Calculated properties

Formula  Symmetry  Method  Result
C2H7O2N3  P-1  r²SCAN+rVV10  electron effective mass along a direction 12° from [111] 2.3 m₀; electron effective mass along a direction 27° from [10$\bar{1}$] 3.1 m₀; m$_e$* at 13° from b 10 m₀
C$_2$H$_6$NO$_4$RbS$_2$  No. 14  r²SCAN+rVV10  electron effective mass at 10° from the normal to the ab plane 0.55 m₀; m$_e$* (10° from [100]) 0.58 m₀; effective mass of electrons along the crystallographic b axis 0.72 m₀
CsAc(CO$_3$)$_2$  No. 15  r²SCAN  electron effective mass at 2° from the normal to the bc plane 0.88 m₀; effective mass of electrons along the crystallographic b axis 1.5 m₀; m$_e$* (2° from [001]) 3.2 m₀
C$_{11}$H$_{23}$Cl$_2$NSi$_2$Ti  No. 2  r²SCAN+rVV10  m$_e$* (2° from [100]) 38 m₀
La6FeGe2S14  P3  r²SCAN  electron effective mass in the ab plane 13 m₀; conduction-band effective mass along c 3.5 m₀
K$_2$PbCl$_8$  No. 12  r²SCAN+rVV10  electron effective mass at 24° from the normal to the ab plane 1.9 m₀; effective mass of electrons along the crystallographic b axis 3.8 m₀; electron effective mass along [10$\bar{1}$] 16 m₀
Li2CuO2F  C2/m  r²SCAN  effective mass of electrons along the crystallographic b axis 0.72 m₀; m$_e$* (2° from [100]) 16 m₀
Ba$_2$BiOsO$_6$  No. 148  r²SCAN  electron effective mass in the ab plane 1.3 m₀; conduction-band effective mass along c 0.97 m₀